Calculated properties

PW91 run on HgGa2S4 (Aem2) finished: electron effective mass = 0.18 m_0
r²SCAN run on elpasolite Cs2NaYF6 (Fm-3m) finished: electron effective mass = 0.46 m_0
LDA run on Sc2InAlN4 (Pmmm), at 5 GPa finished: electron effective mass = 0.24 m_0
PBEsol run on trirutile MgTa2O6, -0.8% uniaxial strain along [001] (remark: doubtful: the k-points may have missed a band edge, or a crossing of bands) finished: electron effective mass = 1.31 m_0
revTPSS run on Li2TaNbO6 (Fm-3m) finished: electron effective mass = 0.40 m_0
PW91 run on ScGaAl2O6 (R3), +1.5% uniaxial strain along [0001] finished: electron effective mass = 0.47 m_0
r²SCAN run on LuTaO4 (I-4m2) (remark: doubtful) finished: electron effective mass = 0.52 m_0
PBE run on Cd2AlIn3O8 (R-3m) finished: electron effective mass = 0.18 m_0
PBE run on Li2HfO3 (C2/c) finished: electron effective mass = 0.72 m_0
PBE run on ZrSn2S5Se (P3m1) finished: electron effective mass = 0.61 m_0
rev-vdW-DF2 run on beta-Hg2MoO4 (P21/c), +2.4% uniaxial strain along [001], other dimensions held (remark: doubtful) finished: electron effective mass = 1.02 m_0
PBEsol run on InGaAl2N4 (P3m1), +1% uniaxial strain along [1-100], other dimensions held finished: electron effective mass = 0.19 m_0
revPBE run on SnSi3O8 (P3) finished: electron effective mass = 0.78 m_0
PBEsol+D3(BJ) run on In5P3As2 (R3m) (remark: doubtful: the gap is so narrow that the bands may be inverted) finished: electron effective mass = 0.03 m_0
r²SCAN run on Cu2InScO4 (P-3m1) finished: electron effective mass = 0.52 m_0
PBE+D3 run on InAl3O6 (R3) finished: electron effective mass = 0.35 m_0